Simulation summary

Formula, Case, Theory, Remark, Reaction energy (final less initial state) [eV]
Si dangling bond back-bonded to three N atoms near the interface of Si3N4 on the polar faces of Al0.25Ga0.75N, "5.1 Å into the amorphous Si3N4 from interface 2, the N face, (000-1), of Al0.25Ga0.75N against Si3N4, total charge 0, reaction: among the atoms of Si-H + NH3, a step that breaks Si-H, Si-H and N-H and forms Si-H, Si-H and H-N", r2SCAN, one path at one site in one model; not checked against measurements, 0.00
Si(001) surface covered with SiO2, "Si dangling bond (backed by three Si, a centre of the Pb family) near the interface, 0.9 Å into the Si from interface 1, total charge 0, reaction: Si-Cl + H2O → Si-OH + HCl", HISS, one path at one site in one model; the products have a lower arrangement; not checked against measurements, 1.61
near-interface Si dangling bond (two C and one O back-bonds) at SiO2/3C-SiC(001), "0.8 Å into the 3C-SiC from interface 1, total charge 0, reaction: Si• + H2 → Si-H + H", HISS, one path at one site in one model; may include a change elsewhere in the stack; the reactants have a lower arrangement; the products have a lower arrangement; the same calculation in HSE06 missed its lab check, 0.57
Ge3≡Ge• dangling bond near the SiO2/Ge(001) interface, "1.1 Å into the Ge from interface 2, total charge 0, reaction: Ge• + HF → Ge-F + H", r2SCAN, one path at one site in one model; not checked against measurements, 1.83
regular arsenic-arsenic bond near the interface of Al2O3 with the arsenic-terminated (001) face of In0.5Ga0.5As, "1.2 Å into the In0.5Ga0.5As from interface 1, the upper As-terminated (001) face of In0.5Ga0.5As against Al2O3, total charge 0, reaction: among the atoms of As-As + HCl, a step that breaks As-As and As-H and forms As-As and As-H", r2SCAN, one path at one site in one model; not checked against measurements, -0.77
Ga dangling bond back-bonded to three N atoms near the interface of SiO2 on the polar faces of Al0.25Ga0.75N, "0.6 Å into the Al0.25Ga0.75N from interface 1, the metal face, (0001), of Al0.25Ga0.75N against SiO2, total charge 0, reaction: among the atoms of Ga• + H2S, a step that breaks Ga-O and S-H and forms Al-S, Ga-O and O-H", RPBE, one path at one site in one model; not checked against measurements, -0.33
oxygen vacancy near the a-Al2O3/a-SiO2 interface, "6.1 Å into the amorphous SiO2 from interface 1, total charge 0, reaction: among the atoms of Si-Si + H2O, a step that breaks O-H and forms Si-H", HISS, one path at one site in one model; may include a change elsewhere in the stack; the start is hardly a minimum; not checked against measurements, -3.74